We ran HSE12 on Mg12PSe11 (R3m) and found that its calculated width of the largest electronic gap close to E_F is 2.649 eV, its calculated energy gap between occupied and unoccupied states is 0.000 eV and its largest on-site spin moment is 0.332 Bohr magnetons.
When palladium-site tungsten (next to 5 Pd and 5 Ti) in Pd5 Ti3 (No. 123) (sublattice concentration 1/20) is calculated with r2SCAN, the substitution energy is 3.03 eV.
We ran r2SCAN on Ta1 Ti5 (No. 10) and found that its cell length a is 4.109 Å, its unit-cell parameter b is 4.110 Å, its unit cell dimension c is 6.533 Å, its mass density is 6.661 g/cc, its avg. NN distance r_NN is 2.896 Å and its average distance between Ta and its 12 nearest neighbours is 2.920 Å.
When bismuth-site antimony (next to 6 Te) in sulphotsumoite (Bi3Te2S) (sublattice concentration 1/18) is calculated with SCAN0 (remark: doubtful), the calculated width of the largest electronic gap close to E_F is 0.470 eV and the calculated energy gap between occupied and unoccupied states is 0.470 eV.
We ran r2SCAN on nickel-site iron (site 2 of 2) in Co1 Ni3 Sc4 (No. 123) (sublattice concentration 1/12) (remark: doubtful) and found that its total spin moment per cell is 5.548 Bohr magnetons.
We ran HSE06 on the (11-20) Cr1 Ru3 surface (No. 187) (8.0 Å thick film) and found that its calculated E_g is 0.00 eV.
We ran PBEsol on a neutral selenium vacancy (next to 1 Mn) in Cs1 Gd1 Mn1 Se3 (No. 63) (36 atoms per supercell) (remark: not the ground state) and found that its largest host-atom relaxation distance is 0.368 Å.
We ran rev-vdW-DF2 on tungsten-site titanium in Ba1 O12 W4 (No. 229) (sublattice concentration 1/8) and found that its electronic density of states near the Fermi level (within about 0.4 eV) is 0.121 states/eV per atom.
When the (001) Cl4 Hg1 K2 surface (No. 12) (20.6 Å thick film) is calculated with SCAN+rVV10, the electron affinity χ is 3.18 eV.
When nickel-site indium (site 2 of 2) in alpha-NiMoO4 (sublattice concentration 1/4) is calculated with r2SCAN, the cell length a is 9.724 Å, the unit-cell parameter b is 8.781 Å, the unit cell dimension c is 7.795 Å, the avg. dopant–NN distance (6 neighbors) is 2.115 Å and the relative change in volume per atom is 4.290 %.
We ran LDA on indium-site gallium (11-fold site) in In3 Pd2 (No. 164) (sublattice concentration 1/27) and found that its electronic density of states near the Fermi level (within about 0.4 eV) is 0.281 states/eV per atom.
When a neutral Cu-on-Sc antisite in Sc2ZrCoCu2Al3 (Amm2) (36-atom cell) is calculated with r2SCAN, the electronic density of states near the Fermi level (within about 0.4 eV) is 0.737 states/eV per atom.
When As1 Mn1 Mo1 (No. 216) is calculated with PBEsol, the Hill-averaged shear modulus G_H is 91.10 GPa, the Young's modulus (Voigt–Reuss–Hill average) is 240.5 GPa, the C11 is 353.3 GPa, the C12 is 157.8 GPa, the C44 is 86.89 GPa and the Poisson's ratio (Hill) is 0.320.
When a neutral Al-on-Sb antisite (site 2 of 2) in Al5P2Sb3 (I-4m2) (50-atom cell) is calculated with v2-sregTM, the total spin moment per cell is 2 Bohr magnetons and the largest on-site spin moment is 0.146 Bohr magnetons.
We ran PBEsol on a (001)-oriented slab of Nb2 Ta8 Zr1 (thickness t ≈ 7 Å (ordered-cell indices), W substitution at the outermost Ta sites) and found that its electronic density of states near the Fermi level (within about 0.2 eV) is 1.012 states/eV per atom.
When the (001) Hf2 Mg1 O5 surface (No. 63) (10.4 Å thick film) is calculated with PBEsol, the electron affinity χ is 1.87 eV.
When the (10-10) Bi2 Ca6 Pd1 surface (No. 189) (14.5 Å thick film) is calculated with r2SCAN, the avg. NN distance r_NN is 3.151 Å, the film thickness (nucleus to nucleus) is 12.80 Å and the minimum atomic pair distance r_min is 3.007 Å.
We ran HSE06 on Ge3 Ir2 Ti3 (No. 189) and found that its electronic density of states near the Fermi level (within about 0.2 eV) is 0.559 states/eV per atom.
We ran PBEsol on zircon-type YbVO4 (remark: 4f moments left out) and found that its magnetic moment per atom is 0.00 Bohr magnetons per atom.
When Sc2Mn2FeCo3C2 (Fmmm) is calculated with PET-OMat-S (machine-learned potential), the volume is 11.4 Å^3/atom.
We ran PBEsol on H2 K1 Mn1 O5 P1 (No. 31) (remark: not the ground state) and found that its formation energy is -1.81 eV atom⁻¹.
When gold-site zinc (site 1 of 2) in Au4 Ba1 La1 (No. 119) (sublattice concentration 1/20) is calculated with r2SCAN+SOC (remark: doubtful: it includes the strain energy of another functional's geometry), the substitution energy is 0.24 eV.
We ran LDA on the (100) Al1 Ir1 O4 surface (No. 65) (9.3 Å thick film) and found that its WF is 7.35 eV.
When a neutral niobium vacancy in Au1 C1 Nb2 (No. 166) (28 atoms per supercell) is calculated with HISS, the electronic density of states near the Fermi level (within about 0.4 eV) is 0.342 states/eV per atom.